When the (10-14) surface of V2PdC (R-3m) (ending in V over PdC) is calculated with r²SCAN, the vertical relaxation of surface vanadium (negative towards the centre of the slab) is -0.21 Å.